First-principles data

With transition-state theory on r²SCAN+rVV10, we obtain for the reaction Ru(acac)2* + H2 → RuH(acac)* + Hacac on amorphous Si3N4 with 4.3 NH2 and 4.3 NH per nm², carrying the product of N-H* + Ru(acac)3 → N-Ru(acac)2* + Hacac (lateral cell area 2.33 nm², under 10 Pa of gas) (remark: not checked against measurements; its edge-sharing tetrahedra may be unusually reactive; one patch of a glass that a learned potential made; the slab has a lower form) an Arrhenius activation energy for product desorption into the gas phase at 250 °C of 1.09 eV, a log10 of the prefactor of desorption of the gaseous product in s⁻¹ at 250 °C of 17.4 and a log10 of the desorption rate constant of the gaseous product in s⁻¹ at 250 °C of 6.9.
With optB88-vdW//r²SCAN+rVV10, we obtain for the reaction O-H* + HfCl4 → O-HfCl3* + HCl at a full inhibitor layer of methanethiol (bound by MeSH + OH* → CH3S* + H2O; 3.3 per nm²), less one molecule per cell, on amorphous HfO2 with 6.7 OH per nm² (1.19 nm² cell) (remark: not checked against measurements; from a constrained structure, not a true saddle; one patch of a glass that a learned potential made) a transition-state energy referenced to the reactants at infinite separation of -0.59 eV and an increase in TS energy caused by the inhibitor, relative to the uninhibited surface, each at its best site of 0.90 eV.
With rev-vdW-DF2//r²SCAN+rVV10, we obtain for tetrakis(dimethylamido)hafnium adsorbed on a full inhibitor layer of benzoic acid (bound by PhCOOH → C7H5O2* + ½ H2; 2.0 per nm²) on bare W(110) slab (1.48 nm² of surface per supercell) (remark: not checked against measurements) an E_ads of the molecule (negative = bound) of -0.76 eV.
Calculations on the reaction Si(NCO)4 → Si(NCO)3* + NCO* at a full inhibitor layer of aniline (bound by aniline → C6H6N* + ½ H2; 2.6 per nm²), less one molecule per cell, on bare Mo(110) (1.54 nm² cell, gas at 10 Pa) with transition-state theory on rev-vdW-DF2//r²SCAN+rVV10 (remark: not checked against measurements; the product can fall back, so it assumes a further step that takes 1 s; with estimated vibrations) yield a log10(net TOF / s⁻¹) at 150 °C, without competing reactions of 2.7, a log10(net TOF / s⁻¹) at 250 °C, without competing reactions of 2.2 and a log10(net TOF / s⁻¹) at 350 °C, without competing reactions of 1.8.
With rev-vdW-DF2//r²SCAN+rVV10, we obtain for (1-ethyl-1,4-cyclohexadiene)(ethylbenzene)ruthenium adsorbed on model of the native oxide film on cobalt, wurtzite CoO(0001) with bridging OH at a surface density of 5.7 nm⁻² (1.40 nm² of surface per supercell) (remark: not checked against measurements; crowded by its periodic images; this method nearly closes the oxide's gap) an E_ads of the molecule (negative = bound) of -0.82 eV.
With transition-state theory on rev-vdW-DF2//r²SCAN+rVV10, we obtain for the reaction Ru(EtCp)(NC4H4) → C11H12NRu* + H* (by C-H scission, on the surface's metal atoms; Ru(EtCp)(NC4H4) = (ethylcyclopentadienyl)(pyrrolyl)ruthenium) at a full inhibitor layer of acetic acid (bound by AcOH → C2H3O2* + ½ H2; 5.6 per nm²), less one molecule per cell, on bare TiN(100) (1.78 nm² cell, gas at 10 Pa) (remark: not checked against measurements; from a constrained structure, not a true saddle; its electronic state is in doubt; with estimated vibrations) an activation energy of the reaction from the adsorbed state, from the local Arrhenius slope at 250 °C of 1.64 eV and a log10 of the rate constant from the adsorbed state in s⁻¹ at 250 °C of -2.7.
With transition-state theory on rev-vdW-DF2//r²SCAN+rVV10, we obtain for tetrakis(ethylmethylamido)hafnium adsorbed on amorphous Al₂O₃ surface with 7.2 F atoms per nm² (2.22 nm² of surface per supercell) (remark: not checked against measurements; includes a rearrangement of the surface; one patch of a glass that a learned potential made; the slab has a lower form) an activation energy for molecular desorption from the Arrhenius equation at 250 °C of 2.42 eV, a lg(k_des/s⁻¹), molecular desorption, T = 150 °C of -4.6, a lg(k_des/s⁻¹), molecular desorption, T = 250 °C of 1.0, a lg(k_des/s⁻¹), molecular desorption, T = 350 °C of 4.7 and a lg(k_des/s⁻¹), molecular desorption, T = 450 °C of 7.4.
With transition-state theory on optB88-vdW//r²SCAN+rVV10, we obtain for bis(ethylcyclopentadienyl)ruthenium adsorbed on a full inhibitor layer of imidazole (bound by imidazole → C3H3N2* + ½ H2; 6.1 per nm²), less one molecule per cell, on bare Cu(111) slab (1.48 nm² of surface per supercell) (remark: not checked against measurements; with estimated vibrations) an activation energy for molecular desorption from the Arrhenius equation at 250 °C of 0.76 eV, a lg(k_des/s⁻¹), molecular desorption, T = 150 °C of 9.2, a lg(k_des/s⁻¹), molecular desorption, T = 250 °C of 11.0 and a lg(k_des/s⁻¹), molecular desorption, T = 350 °C of 12.1.